Calculated properties

With HSE06 ΔSCF on r2SCAN geometries, we obtain for a Zn atom (neighbours O at 2.07, 2.08, 2.11, 2.16 and 2.16 Å; nearest metal Zn at 2.71 Å; 3.2 Å from the defect) at interstitial H (charge +1; as a hydroxyl; nearest metals Zn at 2.4 Å, In at 2.7 Å, In at 2.9 Å, Zn at 2.9 Å and In at 2.9 Å) in am-InGaZnO₄ (remark: not checked against measurements; a learned potential made the glass; includes a lasting rearrangement of the glass; without the cell's charged background, about 0.2 eV higher per unit of positive charge) a Zn 2p core-level binding energy shift relative to the Zn average in the defect-free film of 0.27 eV. With scalar-relativistic Hartree-Fock, we obtain for an isolated In⁰–Pb⁰ atom pair (lowest electronic state found, head-on collision, by centre-of-mass energy) (remark: not checked against measurements) a r_min at 300 eV of 1.039 angstrom, a r_min at 1000 eV of 0.775 angstrom and a r_min at 3000 eV of 0.569 angstrom. With r²SCAN, we obtain for an O atom (bonded to 4 In; 3.08 Å from the defect) at an O vacancy holding one H (charge -1; as H on metal; the missing O was bonded to 3 In; nearest metals In at 1.8 Å, In at 2.0 Å, In at 2.5 Å, Zn at 2.6 Å and In at 3.6 Å) in amorphous In-Ga-Zn-O (In:Ga:Zn = 3:1:1) (remark: not checked against measurements; a learned potential made the glass; metals trap two of the electrons, and in HSE06 such forms are almost never as stable as charge +1; without the cell's charged background, about 0.2 eV higher per unit of positive charge; with the core hole its sign may differ) an initial-state ΔBE(O 1s) vs. the O mean in the defect-free film of 0.12 eV and an initial-state O 1s core-level shift (CLS) from the same atom's binding energy in the pristine structure of -0.12 eV. With r2SCAN+rVV10, we obtain for one Kr atom in Si₄₀C₄₄H₆₀ model of a-SiC:H at 42 at% H (at one cell's lowest site, centred 1.64 Å from the nearest atom of the undisturbed glass, closest contact Kr to H 2.37 Å, at rest) (remark: the glass is a bond-switching model) a Kr Bader charge of 0.00 e, a maximum displacement d_max of any glass atom of 1.17 angstrom and a distortion energy of the glass matrix of 0.38 eV. Calculations on O vacancy decorated with 2 F atoms near the amorphous HfO₂/amorphous InGa₃Zn₂O₈ interface (2.5 Å into the amorphous InGa3Zn2O8 from interface 1) with HSE06 (remark: one site in one model; includes a wider rearrangement of the stack; a lower structure may be missing; not checked against measurements) yield an energy required to remove 2 F as free atoms, with EF at the VBM of amorphous InGa₃Zn₂O₈ of 2.99 eV and a binding energy against dissociation into 2 free F atoms (positive = bound), at EF = EV + Eg/2 of amorphous InGa₃Zn₂O₈ of 5.85 eV. With HSE06, we obtain for Na and Ga co-doped wurtzite ZnO (8.33% and 8.33% of cation sites, respectively) (stress-free, one quasi-random Zn40Na4Ga4O48 cell) (remark: the same calculation in r2SCAN+rVV10 missed its lab check) an ε∞ perpendicular to c of 3.60 and an ε∞ parallel to c of 3.65. Calculations on the CH₂CO* + O* → CHCO* + OH* step on the (111) surface of Ir with rev-vdW-DF2 (remark: this method missed its lab check) yield an activation energy relative to the separately adsorbed reactants of 1.22 eV. Calculations on the step along [0001] on the (10-10) surface of ruthenium (Ru) [P6₃/mmc, no. 194] (unreconstructed, terrace ending in a close pair of planes, one layer high, from the vicinal (4-1-30) surface with terraces 9.4 Å wide, lowest-energy edge termination in PBEsol, whose least coordinated atom is Ru with 7 neighbours, mean over the Ru atoms with 7 neighbours within 3.15 Å) with PBEsol yield a displacement Δz from the ideal bulk site along the outward normal of the vicinal surface of -0.12 angstrom, an average bond length change relative to bulk of -1.8 % and a centroid of the occupied d-projected DOS with respect to EF of -2.50 eV. Calculations on an isolated Zn⁰–Xe⁰ atom pair (lowest electronic state found) with scalar-relativistic r2SCAN yield an E(next) − E(lowest) for the electron configurations found at R = 0.4 Å of 0.50 eV, an E(next) − E(lowest) for the electron configurations found at R = 0.45 Å of 0.84 eV, an E(next) − E(lowest) for the electron configurations found at R = 0.5 Å of 0.37 eV, an E(next) − E(lowest) for the electron configurations found at R = 0.6 Å of 0.24 eV, an E(next) − E(lowest) for the electron configurations found at R = 0.7 Å of 0.11 eV and an E(next) − E(lowest) for the electron configurations found at R = 0.8 Å of 0.42 eV. Calculations on the aqueous cleavage of the Si-N bond of Si(NHSiH3)2(NH2)-NH2 (a cluster model of silicon nitride) by H3PO4 (3 further explicit waters, etchant at 1 mol/L, associative path) with r2SCAN-D4/SMD//B3LYP-D4 (remark: this method missed its lab check; the change with temperature is unreliable; ωB97M-V's Si-N barriers are far below those from measured etch rates) yield a log10(k_Eyring/s⁻¹) per bond at 80 °C with 1 mol/L etchant of 9.4 and a log10(k_Eyring/s⁻¹) per bond at 160 °C with 1 mol/L etchant of 8.0. With scalar-relativistic CCSD(T), we obtain for an isolated C⁰–Fe⁰ atom pair (lowest electronic state found, relative to the separate atoms) (remark: not checked against measurements) an interatomic potential at 1.4 Å of -2.696 eV. Calculations on the gas-phase reaction SbH2(NHtBu) → SbH2(NH2) + Me2C=CH2 with transition-state theory on r2SCAN-D4//PBE0-D3(BJ) (remark: not checked against measurements) yield a log10 k_uni (s⁻¹) in the high-pressure limit at 200 °C of -14.0, a log10 k_uni (s⁻¹) in the high-pressure limit at 300 °C of -9.2 and a log10 k_uni (s⁻¹) in the high-pressure limit at 400 °C of -5.8. With PBEsol on r2SCAN geometries, we obtain for interstitially incorporated La in amorphous Si₂N₂O (charge +1, Fermi level at mid-gap, mean over cells' lowest sites) (remark: not checked against measurements; a learned potential made the glass; the guest binds to a flaw of the glass in some cells; the glass settled further in some cells) a solution energy relative to bulk La of -2.60 eV and an E_sol vs. isolated La atom of -7.34 eV. Calculations on the gas-phase reaction Ga(OtBu)3 + NH3 → Ga(NH2)(OtBu)2 + tBuOH with CCSD(T)//PBE0-D3(BJ) (remark: not checked against measurements) yield a heat of reaction at 298 K (ΔH, negative if exothermic) of 28.9 kJ/mol. Calculations on a surface O atom (bonded to H and Si, and to Al of the adsorbate; level with the adsorbate-free surface's top heavy atom; one of 3 alike) beside intact adsorbed AlCl3 on OH-terminated 4H-SiC(0001) (one OH per surface Si atom) (coverage 1.02 per nm²) with r2SCAN+rVV10 (remark: an idealized termination) yield a r(O-H) of 0.98 angstrom, a r(O-Si) of 1.69 angstrom and a bond length between surface O and adsorbate Al of 2.04 angstrom. With harmonic transition-state theory on RPBE//rev-vdW-DF2, we obtain for IrCl(CO)₃* + H* → Ir(CO)₃* + HCl* on the Si-terminated IrSi(011) surface (b < a < c) (remark: the barrier may be too low, as DFT didn't follow the whole path; a much lower path may exist) a log10(kf/s⁻¹) at 200 °C, per site at unit coverages of 1.0, a log10(kf/s⁻¹) at 300 °C, per site at unit coverages of 3.2, a log10(kf/s⁻¹) at 400 °C, per site at unit coverages of 4.8 and a 300 °C reverse rate constant per site at unit coverages, log10(k/s⁻¹) of 8.0. With transition-state theory on rev-vdW-DF2//r2SCAN+rVV10, we obtain for the reaction [C6H6N]* + HfCpCl3 → Cl* + [C6H6N]Hf(C5H5)Cl2 (HfCpCl3 = trichloro(cyclopentadienyl)hafnium) at a full inhibitor layer of aniline (bound by aniline → C6H6N* + ½ H2; 5.4 per nm²) on clean Cu(111) (1.48 nm² cell, gas at 10 Pa) (remark: not checked against measurements; a surface atom is drawn up, over an unknown barrier; an inhibitor lifts off the surface, over an unknown barrier; from a constrained structure, not a true saddle; includes a rearrangement of the surface; the separated products may be too high; the top may be a constrained point on the way into the layer; the true top may be higher; with estimated vibrations) a log10 of the net turnover frequency in s⁻¹ at 150 °C, neglecting competing reactions of -14.8, a log10 of the net turnover frequency in s⁻¹ at 250 °C, neglecting competing reactions of -12.2 and a log10 of the net turnover frequency in s⁻¹ at 350 °C, neglecting competing reactions of -10.4. Calculations on the initial uptake of MoOF4 after the inhibitor bis(dimethylamino)dimethylsilane (100 Pa; a full layer wherever it stays) on pristine TiN(100) against an amorphous SiO₂ surface carrying 4.1 OH groups per nm² (precursor at 10 Pa) with transition-state theory on optB88-vdW//r2SCAN+rVV10 (no better than guessing on published processes) (remark: r2SCAN+rVV10 missed its lab check on sticking probabilities; first steps on ideal surfaces, not a film's selectivity; one patch of a glass that a learned potential made; the slab has a lower form; this approach missed its lab check on selectivity) yield a log₁₀ of the uptake-rate ratio of TiN(100) to SiO₂ at 250 °C of 6.6. Calculations on an isolated Na⁰–Bi⁰ atom pair (lowest electronic state found, spin-unrestricted) with scalar-relativistic r2SCAN yield a ⟨S²⟩ at 0.25 Å of 0.24, a ⟨S²⟩ at 0.3 Å of 0.00, a ⟨S²⟩ at 0.35 Å of 0.00, a ⟨S²⟩ at 0.4 Å of 0.00, a ⟨S²⟩ at 0.45 Å of 0.00 and a ⟨S²⟩ at 0.5 Å of 0.00. With transition-state theory on r2SCAN+rVV10, we obtain for the reaction O-H* + MoF6 → O-MoF5* + HF at a full inhibitor layer of (dimethylamino)trimethylsilane (bound by SiMe3(NMe2) + H* → SiC3H9* + C2H7N; 2.7 per nm²), less one molecule per cell, on a-Al₂O₃ (7.2 OH/nm²) (1.11 nm² cell, gas at 10 Pa) (remark: not checked against measurements; one patch of a glass that a learned potential made; the slab has a lower form; with estimated vibrations) a log10 of the net turnover frequency in s⁻¹ at 250 °C, neglecting competing reactions of 2.9, a log10 of the net turnover frequency in s⁻¹ at 400 °C, neglecting competing reactions of 2.1 and a log10 of the net turnover frequency in s⁻¹ at 550 °C, neglecting competing reactions of 1.6. Calculations on splitting of chemisorbed Co(NO) into a cobalt adatom and adsorbed NO on CoSi(100) with a mixed cobalt/silicon termination with rev-vdW-DF2 (remark: this method missed its lab check; an earlier saddle may be higher) yield an activation energy from the adsorbed reactant of 0.75 eV. With r2SCAN+rVV10, we obtain for wurtzite AlN with Sr on 25% of the cation sites and Hf on 25% of the cation sites (stress-free, one quasi-random Al24Sr12Hf12N48 cell) a static dielectric tensor component ε11 = ε22 at constant strain (3 ∥ c) of 11.96 and a static dielectric tensor component ε33 at fixed strain of 14.80. With PBE0-D3(BJ), we obtain for the gas-phase reaction AgCl(OH2) → AgCl + H2O (remark: not checked against measurements) a bond dissociation energy at 298 K (as an enthalpy) of 71.5 kJ/mol and a molar reaction entropy Δ_rS_m at 298 K and 1 bar of 120 J/(mol K). With r2SCAN+rVV10, we obtain for Sr₂TiO₄:Sn (Ruddlesden-Popper structure, 2 Sn in place of Ti per 4 f.u.) (lowest arrangement found, stress-free, space group Cmmm) (remark: not checked against measurements; its symmetry isn't settled) a maximum displacement of oxygen atoms from their ideal sites of 0.11 angstrom.